First-principles data

HSE06 gives the point defect Y_Pd^× (next to 4 Ca and 8 Pd) in tetragonal CaYPd6 (P4/mmm, tetragonal) (supercell size: 32 atoms, reference: pure elements) (remark: doubtful: it includes the strain energy of another functional's geometry) a ΔEf of -0.75 eV.
HSE06 predicts that the point defect Ti_Ga^× in orthorhombic Ti3GaC (Cmmm, orthorhombic) (supercell size: 30 atoms, reference: pure elements) (remark: doubtful: it includes the strain energy of another functional's geometry) has a ΔEf of 1.23 eV.
r2SCAN gives the point defect V_Hf^× in tetragonal Mg2Sc3Hf (P4/mmm, tetragonal) (supercell size: 24 atoms, reference: pure elements) a ΔEf of 2.77 eV.
r2SCAN+D3(BJ) predicts that the point defect F_i^× in rhombohedral MgCd5S6 (R3, rhombohedral) (supercell size: 24 atoms, reference: pure elements) has a ΔEf of -1.73 eV.
PBEsol predicts that the point defect V_As^× (site 3 of 6) in trigonal InAl2As3 (P3m1, trigonal) (supercell size: 36 atoms, reference: pure elements) (remark: doubtful) has a ΔEf of 3.84 eV.
LDA gives the point defect C_i^× in rhombohedral BaPd2Bi3 (R-3m, rhombohedral) (supercell size: 24 atoms, reference: pure elements) (remark: doubtful: it includes the strain energy of another functional's geometry) a ΔEf of 4.94 eV.
PBEsol gives the point defect N_As^× in hexagonal LaZnAsN (P63mc, hexagonal) (supercell size: 32 atoms, reference: pure elements) a ΔEf of 1.39 eV.
PBEsol predicts that the point defect Si_Zn^× (4-fold site) in orthorhombic Ba3Zn4Si4 (Immm, orthorhombic) (supercell size: 33 atoms, reference: pure elements) has a ΔEf of 0.40 eV.
r2SCAN gives the point defect V_Zr^× (15-fold site) in monoclinic Zr3Pd2Zn7 (C2/m, monoclinic) (supercell size: 36 atoms, reference: pure elements) a ΔEf of 1.38 eV.
r2SCAN+rVV10 gives the point defect V_Mo^× in monoclinic MoBr4 (C2/m, monoclinic) (Mo-rich limit, 30-atom supercell) (remark: doubtful: the cell, or its vacuum, may be too small for this result) a ΔEf of 3.51 eV.
PBEsol predicts that a neutral O interstitial in Rh5GaS8 (I-4m2) (28-atom cell, from the pure elements) has a ΔEf of -1.04 eV.
GAM gives the point defect V_In^× in tetragonal AgAu2InSb2 (P-4m2, tetragonal) (supercell size: 24 atoms, reference: pure elements) (remark: doubtful: it includes the strain energy of another functional's geometry) a ΔEf of -0.71 eV.
PBEsol gives the point defect Zn_Cd^× in tetragonal CdZn2SSe2 (I-4m2, tetragonal) (supercell size: 30 atoms, reference: pure elements) a ΔEf of -0.23 eV.
PET-MAD-S 1.6 (machine-learned potential) predicts that a neutral In vacancy (5-fold site) in Ba4SrIn6 (P-6m2) (33-atom cell, from the pure elements) has a ΔEf of 1.38 eV.
SOGGA gives the point defect N_i^× in rhombohedral Th3N4 (R-3m, rhombohedral) (N-rich limit, 28-atom supercell) a ΔEf of 1.58 eV.
r2SCAN predicts that the point defect H_i^× in rhombohedral Y3Rh2 (R-3, rhombohedral) (supercell size: 30 atoms, reference: pure elements) has a ΔEf of -0.91 eV.
r2SCAN+D3(BJ) predicts that a neutral vanadium-on-Te antisite in orthorhombic Cu3VS2Te2 (Cmm2, orthorhombic) (supercell size: 32 atoms, reference: pure elements) has a ΔEf of 4.22 eV.
r2SCAN+D3(BJ) gives the point defect V_Ta^× in orthorhombic LaTaN2O (Pbcm, orthorhombic) (supercell size: 40 atoms, reference: pure elements) a ΔEf of 13.97 eV.
r2SCAN+D4 predicts that the point defect V_O^× (next to 1 Al and 3 Mg) in rhombohedral MgLuAlO4 (R3m, rhombohedral) (supercell size: 28 atoms, reference: pure elements) has a ΔEf of 7.00 eV.
r2SCAN gives the point defect O_i^× in orthorhombic Mg2Rh (Cmcm, orthorhombic) (Mg-rich limit, 36-atom supercell) a ΔEf of -2.97 eV.
HSE06 gives a neutral Al vacancy in InAlPSb (P21/m) (32-atom cell, from the pure elements) (remark: doubtful: it includes the strain energy of another functional's geometry) a ΔEf of 1.84 eV.
vdW-DF3-opt2 predicts that the point defect Te_Ge^× in trigonal Y3GeTe2 (P-3m1, trigonal) (supercell size: 24 atoms, reference: pure elements) (remark: doubtful: it includes the strain energy of another functional's geometry) has a ΔEf of -0.74 eV.
HSE06 gives the point defect Ca_i^× in tetragonal Ca2Pt3InAl4 (P-4m2, tetragonal) (supercell size: 30 atoms, reference: pure elements) (remark: doubtful: it includes the strain energy of another functional's geometry) a ΔEf of 2.50 eV.
AM05 gives a neutral Ag vacancy (11-fold site) in La4Au2Ag3 (P-3m1) (36-atom cell, from the pure elements) (remark: doubtful: it includes the strain energy of another functional's geometry) a ΔEf of 0.63 eV.
PBEsol gives the point defect V_Bi^× in rhombohedral NaSc2BiO6 (R3, rhombohedral) (supercell size: 40 atoms, reference: pure elements) a ΔEf of 10.09 eV.
HSE06 predicts that the point defect V_N^× (next to 4 Hf and 2 Nb) in tetragonal Hf2Nb2CN3 (P4/mmm, tetragonal) (supercell size: 32 atoms, reference: pure elements) (remark: doubtful: it includes the strain energy of another functional's geometry) has a ΔEf of 2.55 eV.
r2SCAN gives a neutral Pt-on-Ge antisite in Pt5PdGe2Si (Cm) (27-atom cell, from the pure elements) a ΔEf of 1.86 eV.
LDA predicts that the point defect Si_Mg^× in cubic MgRuCoSi (F-43m, cubic) (supercell size: 32 atoms, reference: pure elements) has a ΔEf of -2.16 eV.
HSE06 gives a neutral Ga vacancy in In2GaAlAs4 (P-4m2) (32-atom cell, from the pure elements) (remark: doubtful: it includes the strain energy of another functional's geometry) a ΔEf of 4.27 eV.
PET-OMat-S (machine-learned potential) gives the point defect V_Si^× (site 3 of 5) in orthorhombic SnSi5 (Cmc21, orthorhombic) (Sn-rich limit, 36-atom supercell) (remark: doubtful: a label or description may not fit the structure that was computed) a ΔEf of 2.82 eV.
r2SCAN+D3(BJ) gives the point defect V_Se^× (site 5 of 6) in trigonal Hf4SSe6Te (P3m1, trigonal) (supercell size: 36 atoms, reference: pure elements) a ΔEf of 4.17 eV.
r2SCAN+rVV10 gives the point defect V_O^× (site 1 of 2) in tetragonal Sr2Ti2O5 (P4/mmm, tetragonal) (supercell size: 36 atoms, reference: pure elements) a ΔEf of 5.63 eV.